RhRu₂NpB₂ (Cmmm) by r2SCAN meta-GGA -> average QTAIM atomic volume of Np 18.5 Å³, average QTAIM atomic volume of Ru 14.8 Å³, average QTAIM atomic volume of Rh 15.1 Å³, average QTAIM atomic volume of B 7.6 Å³
Y6O5F8 (P21212) by r2SCAN meta-GGA -> average QTAIM atomic volume of Y 12.2 Å³, average QTAIM atomic volume of O 14.1 Å³, average QTAIM atomic volume of F 13.1 Å³
RaAcCuTe3 (Cmcm) by r²SCAN+rVV10 -> average QTAIM atomic volume of Ra 33.3 Å³, average QTAIM atomic volume of Cu 17.8 Å³, average QTAIM atomic volume of Ac 26.4 Å³, average QTAIM atomic volume of Te 45.8 Å³
AlFeCsF₆ (Pnma) by r²SCAN+U -> average QTAIM atomic volume of Cs 35.0 Å³, average QTAIM atomic volume of Fe 9.6 Å³, average QTAIM atomic volume of Al 3.0 Å³, average QTAIM atomic volume of F 14.0 Å³
CrMo₄V₈ (C2/m) by r2SCAN meta-GGA -> average QTAIM atomic volume of V 11.7 Å³, average QTAIM atomic volume of Mo 18.0 Å³, average QTAIM atomic volume of Cr 13.2 Å³
IrFe (Cm) by r2SCAN meta-GGA -> average QTAIM atomic volume of Fe 10.0 Å³, average QTAIM atomic volume of Ir 16.6 Å³
Zn₃Rh₂Sr (Cmcm) by r2SCAN meta-GGA -> average QTAIM atomic volume of Sr 19.6 Å³, average QTAIM atomic volume of Rh 21.5 Å³, average QTAIM atomic volume of Zn 16.1 Å³
type-II clathrate germanium by r2SCAN meta-GGA -> average QTAIM atomic volume of Ge 24.3 Å³